Compound & Space group & Method & Density [g/cm³] & Energy above competing phases [meV/atom] & Cohesive energy [eV/atom] \\
\hline
Mg2PbP2 & P-3m1, no. 164 & r2SCAN+rVV10 & 4.69 & 41 & 3.29 \\